Computed values

oxidative addition Ru(CH2CHCH2)2(g) + N2H4(g) → Ru(CH2CHCH2)2(NH2)2(g) by transition-state theory with Eckart tunneling on PBE0-D3(BJ)//ωB97X-D3(BJ) (remark: the same calculation in ωB97M-V missed its lab check on rates; spin-contaminated; may be far slower at low pressure) → decadic logarithm of the reaction rate constant in cm³ per molecule per second at 100 °C in the high-pressure limit -17.9, decadic logarithm of the reaction rate constant in cm³ per molecule per second at 200 °C in the high-pressure limit -17.3, decadic logarithm of the reaction rate constant in cm³ per molecule per second at 300 °C in the high-pressure limit -16.8, decadic logarithm of the reaction rate constant in cm³ per molecule per second at 400 °C in the high-pressure limit -16.4
ligand redistribution WOF4(g) + Al(C2H5)3(g) → WO(C2H5)F3(g) + Al(C2H5)2F(g) by transition-state theory with Eckart tunneling on PBE0-D3(BJ)//ωB97X-D3(BJ) (remark: not checked against measurements; overstated, as the saddle lies below the reactants) → decadic logarithm of the reaction rate constant in cm³ per molecule per second at 100 °C in the high-pressure limit -11.5, decadic logarithm of the reaction rate constant in cm³ per molecule per second at 200 °C in the high-pressure limit -12.3, decadic logarithm of the reaction rate constant in cm³ per molecule per second at 300 °C in the high-pressure limit -12.8, decadic logarithm of the reaction rate constant in cm³ per molecule per second at 400 °C in the high-pressure limit -13.1
protolytic elimination of HBr from WBr5 + HCOOH to form W(HCOO)Br4 in the gas phase by transition-state theory with Eckart tunneling on PW6B95-D3(BJ)//ωB97X-D3(BJ) (remark: the same calculation in ωB97M-V missed its lab check on rates; strong spin-orbit coupling is left out) → decadic logarithm of the reaction rate constant in cm³ per molecule per second at 100 °C in the high-pressure limit -16.5, decadic logarithm of the reaction rate constant in cm³ per molecule per second at 200 °C in the high-pressure limit -16.1, decadic logarithm of the reaction rate constant in cm³ per molecule per second at 300 °C in the high-pressure limit -15.8, decadic logarithm of the reaction rate constant in cm³ per molecule per second at 400 °C in the high-pressure limit -15.5
oxo-transfer reaction IrCl(CO)3 + N2O → IrOCl(CO)3 + N2 in the gas phase by transition-state theory with Eckart tunneling on ωB97M-V//ωB97X-D3(BJ) (remark: this method missed its lab check on rates; part of the path wasn't followed, so the barrier may be higher; a far lower saddle may exist) → decadic logarithm of the reaction rate constant in cm³ per molecule per second at 100 °C in the high-pressure limit -39.9, decadic logarithm of the reaction rate constant in cm³ per molecule per second at 200 °C in the high-pressure limit -34.1, decadic logarithm of the reaction rate constant in cm³ per molecule per second at 300 °C in the high-pressure limit -30.4, decadic logarithm of the reaction rate constant in cm³ per molecule per second at 400 °C in the high-pressure limit -27.7